r2SCAN+rVV10 gives AgHgLu2 [No. 225] a net moment of 0.00 μB/atom.

r2SCAN meta-GGA predicts that CdInNa2 [No. 51] has a net moment of 0.00 μB/atom.

r2SCAN meta-GGA gives Ca3GeN3 [R-3] a net moment of 0.00 μB/atom.

r2SCAN+rVV10 predicts that AgRhS2 [No. 11] has a net moment of 0.00 μB/atom.

r2SCAN meta-GGA gives CdSnAsP [I212121] a net moment of 0.00 μB/atom.

r2SCAN+rVV10 predicts that HfP2S6 [No. 43] has a net moment of 0.00 μB/atom.

r2SCAN+U predicts that F6Mn2Sr [No. 162] (remark: the magnetic order is undecided) has a net moment of 1.11 μB/atom.

HSE06 hybrid DFT predicts that Al3Ca3NbO14Si2 [No. 150] has a net moment of 0.00 μB/atom.